Calculated properties

When a surface Mo atom (bonded to 10 Mo, and to 5 C of the adsorbate; 0.3 Å above the adsorbate-free surface's top heavy atom) beside the adsorbed product of the step C5H5* → C5H4* + H* (earlier: Cp is adsorbed alone) on bare Mo(110) surface (areal coverage of 0.89 per square nanometer) is calculated with PBEsol ΔSCF on r2SCAN+rVV10 geometries (remark: its lab check passed, but had no case like this; the product may have lower forms), the Fermi-referenced Mo 3d5/2 XPS binding energy calibrated to a single measured peak is 228.10 eV and the binding energy offset of the molybdenum 3d5/2 photoemission peak from the substrate's own peak is 0.20 eV.

When the reaction [C3H7O]* + MoO2Cl2 → Cl* + [C3H7O]MoO2Cl at a full inhibitor layer of isopropanol (bound by iPrOH + OH* → C3H7O* + H2O; 3.6 per nm²) on non-crystalline Al2O3 with 7.2 surface OH groups per square nanometer (supercell area 1.11 nm², p_gas = 10 Pa) is calculated with transition-state theory on r2SCAN+rVV10 (remark: not checked against measurements; from a constrained structure, not a true saddle; one patch of a glass that a learned potential made; the constraint may raise the top; the slab has a lower form; the true top may be higher; with estimated vibrations), the log10(net TOF / s⁻¹) at 250 °C, without competing reactions is -1.1, the log10(net TOF / s⁻¹) at 400 °C, without competing reactions is -1.2 and the log10(net TOF / s⁻¹) at 550 °C, without competing reactions is -1.2.

We ran HSE06-D3(BJ)//r2SCAN+rVV10 on a full inhibitor layer of trimethoxy(propyl)silane (bound by Si(nPr)(OMe)3 + H* → SiC5H13O2* + CH4O) on non-crystalline SiO2 with 4.1 surface OH groups per square nanometer (inhibitor coverage 2.8 nm⁻² (molecules), 1.45 nm² cell) (remark: r2SCAN+rVV10 missed its lab check on layers' densities and losses; one patch of a glass that a learned potential made; the slab has a lower form; this layer may not form) and found that its average reaction energy per molecule is -0.75 eV and its ΔE_rxn for re-adsorbing the most weakly bound molecule is -0.73 eV.

When near-interfacial V_O defect with one F atom added, a-HfO2 on a-InGa3Zn2O8 (within non-crystalline InGa3Zn2O8, 6.3 Å from interface no. 1) is calculated with HISS (remark: one site in one model; shallow levels aren't counted; includes a wider rearrangement of the stack), the q for E_VBM ≤ EF ≤ E_CBM in a-InGa3Zn2O8 is 1 e.

When a Pbcn ZrO2 (101) slab in vacuum (8 cation layers) (indexed with a = 5.0 Å, b = 5.6 Å, c = 5.2 Å, coverage of 3 H2O per 41 Å² on each surface) is calculated with r2SCAN+rVV10 (remark: not checked against measurements; the Pbcn crystal isn't quite a minimum), the cation interlayer distance d_1,2, counted from the surface and averaged over the two sides of the slab is 1.544 Å, the cation interlayer distance d_2,3, counted from the surface and averaged over the two sides of the slab is 2.002 Å, the cation interlayer distance d_3,4, counted from the surface and averaged over the two sides of the slab is 1.595 Å and the cation interlayer distance d_4,5, counted from the surface and averaged over the two sides of the slab is 1.992 Å.

When the reaction O-H* + O-Hf(NMe2)3* → (O)2Hf(NMe2)2* + HNMe2 (later ligand exchange; following O-H* + Hf(NMe2)4 → O-Hf(NMe2)3* + HNMe2; the grafted Hf is bonded to two O and one OH of the surface) on hydroxylated monoclinic HfO2(001), with 7.6 bridging OH per nm² (1.06 nm² cell) is calculated with r2SCAN+rVV10 (remark: this method missed its lab check on barriers), the forward reaction barrier, Ea,fwd is 0.48 eV, the reverse activation energy from the adsorbed products is 1.18 eV and the overall reaction barrier, maximum energy rise from any state to a subsequent state, including product desorption is 1.27 eV.

When polar orthorhombic (Pca21) Hf0.5Zr0.5O2 with Al on 6.25% of the cation sites and compensating vacancies on 1.56% of the O sites (0% biaxial strain relative to the polar phase's (001) plane, lowest-energy orientation for this phase, one Hf15Zr15Al2O63 SQS cell) is calculated with HSE06 on r2SCAN+rVV10 geometries (remark: not checked against measurements), the highest occupied state relative to that of the polar Pca2_1 film (anion alignment) is 0.00 eV and the conduction band edge relative to that of the polar Pca21 film, with levels aligned at the anions is 0.00 eV.

We ran r2SCAN+rVV10 on an S atom (bonded to H and C, and to 2 W of the surface) of intact adsorbed PhSH on bare W(110) surface (areal coverage of 0.88 per square nanometer) (remark: at best metastable, as a reacted form is lower) and found that its S–H bond length is 1.39 Å, its S–C bond length is 1.78 Å, its shortest adsorbate–surface S–W distance is 2.41 Å, its longest S–W bond length to the surface is 2.52 Å and its Δz above the uppermost heavy atom of the adsorbate-free surface is 2.0 Å.

We ran r2SCAN on r2SCAN+rVV10 geometries on an N atom (in C2H7NSi; bonded to 2 C and Si, and to Al of the surface) of reacted SiH3(NMe2) (split into C2H7NSi (on Al and Ru) and 2 × H (on Ru)) on bare RuAl(110) surface (areal coverage of 1.00 per square nanometer) (remark: other products may be lower) and found that its initial-state Bader charge of N (no core hole) is -1.61 e, its QTAIM charge of N in the presence of the core hole, including the hole's charge is -1.37 e and its extra electrons in the adsorbate's Bader volumes with the core hole relative to the ground state (overestimate of charge transfer) is 0.66.

We ran ωB97M-V/SMD//B3LYP-D4 on the aqueous cleavage of the Ge-H bond of GeH(GeH3)(OH)-H (a cluster model of germanium) by HF2⁻ (3 further explicit waters, etchant at 1 mol/L, direct path with no adduct) (remark: this method missed its lab check) and found that its relative electronic energy of the pre-reactive complex (separated reactants set to zero) is -35.0 kJ mol⁻¹, its electronic energy of the transition state relative to the separated reactants (Ge-F forms, Ge-H breaks and H transfer) is 60.5 kJ/mol and its Eel(product complex) − Eel(separated reactants) is -51.8 kJ mol⁻¹.

When the aqueous-phase conversion of [Si(C6H4O2)(OH)3]⁻ to [SiO(C6H4O2)(OH)2]²⁻ with release of H⁺ (ligand, in any protonation state: catecholate) is calculated with r2SCAN-D4/SMD//B3LYP-D4 with 12 explicit outer waters (remark: the same calculation in ωB97M-V/SMD missed its lab check; the method's mean absolute error on like measurements is 2.6 log units), the pK_a at 25 °C is 9.2.

When the silyl-transfer reaction Ga(C2H5)3 + Si2H6 → Ga(C2H5)2(SiH3) + SiH3CH2CH3 in the gas phase is calculated with ωB97X-D3(BJ), the S(products) − S(reactants) at 298 K and 1 bar is 22.3 J/(mol K) and the reaction zero-point energy change ΔE_ZPE is 2.8 kJ mol⁻¹.